{"formula": "orthorhombic Ir2Pt", "sg": "Cmcm, no. 63", "case": "(010)-oriented surface, 11.6-Å-thick slab", "xc": "GGA-PBEsol", "work function Φ [eV]": 5.74}
{"formula": "cubic ScRhPtZn", "sg": "F-43m, no. 216", "case": "(110)-oriented surface, 6.6-Å-thick slab", "xc": "vdW-DF2", "remark": "doubtful: it includes the strain energy of another functional's geometry", "γ_surf [J/m²]": 1.00}
{"formula": "tetragonal Ti2In", "sg": "I4/mmm, no. 139", "case": "zirconium substituting for titanium (Zr_Ti), 1 in every 18 substituted", "xc": "GGA-PBEsol", "a [Å]": 3.326, "unit-cell edge length c [Å]": 9.856, "average nearest-neighbor distance at the 14-coordinate dopant site [Å]": 3.076, "volume change per atom [%]": 1.424}
{"formula": "Ta2Nb6AsP7", "sg": "Amm2", "case": "W substituting for Nb (site 4 of 4), 1 in 12", "xc": "r²SCAN", "a [Å]": 3.351, "b-axis lattice constant [Å]": 6.677, "unit-cell edge length c [Å]": 22.89, "average nearest-neighbor distance at the 6-coordinate dopant site [Å]": 2.529, "volume change per atom [%]": -0.766}
{"formula": "Mg9Si5", "sg": "P63/m", "xc": "MN15-L", "remark": "doubtful: the average over energy may be far from the value at the Fermi level itself, and can even change the other way", "density of states N(E) averaged over approximately E_F ± 0.4 eV [states/eV per atom]": 0.037}
{"formula": "tetragonal CdInGaSiAs4", "sg": "I-4, no. 82", "xc": "GGA-PBEsol", "volume [Å³/atom]": 24.5}
{"formula": "tetragonal Pt5PbP", "sg": "P4/mmm, no. 123", "xc": "r²SCAN", "density of states N(E) averaged over approximately E_F ± 0.4 eV [states/eV per atom]": 0.350}
{"formula": "orthorhombic SiS2", "case": "platinum substituting for silicon (Pt_Si), 1 in every 16 substituted", "xc": "LDA", "remark": "doubtful", "theoretical width of the largest electronic gap close to E_F [eV]": 1.431}
{"formula": "AlSb", "sg": "Cmcm", "xc": "GGA-PBEsol", "a [Å]": 5.664, "b-axis lattice constant [Å]": 5.838, "unit-cell edge length c [Å]": 16.36, "theoretical density [g cm⁻³]": 5.479, "mean nearest-neighbour (NN) spacing [Å]": 2.833, "average distance d_avg from Al to the 8 nearest atoms [Å]": 2.993, "measured": "AlSb (cubic, F-43m): density = 4.26 g/cm³ (298 K)"}
{"formula": "tetragonal ZrRhCuSi2", "sg": "I-4m2, no. 119", "case": "neutral antisite zirconium on the rhodium sublattice (Zr_Rh), 25-atom supercell, referenced to the pure elements", "xc": "r²SCAN", "formation enthalpy [eV]": 2.43}
{"formula": "Ca4Mg4Si3Ge", "sg": "I4mm", "xc": "HSE", "volume [Å³/atom]": 23.4}
{"formula": "tetragonal Ba5Mg4Ga", "sg": "P4/mmm, no. 123", "case": "(101)-oriented surface, 8.1-Å-thick slab", "xc": "HSEsol+SOC", "remark": "doubtful", "density of states N(E) averaged over approximately E_F ± 0.2 eV [states/eV per atom]": 0.945}